Simulation summary

According to PET-OMat-S (machine-learned potential), zinc tin nitride (#8) has a configurational energy (Pna21 ordering taken as zero) of 101.1 meV/atom.
According to r2SCAN, CsAlSiO4 (#30) (remark: doubtful: it includes the strain energy of another functional's geometry) has a configurational energy (Pna21 ordering taken as zero) of 96.25 meV/atom.
At the AM05 level, zinc germanium nitride (#156) shows a configurational energy (Pna21 ordering taken as zero) of 192.4 meV/atom.
At the PBEsol level, lithium thiogallate (#4) shows a configurational energy (Pna21 ordering taken as zero) of 46.93 meV/atom.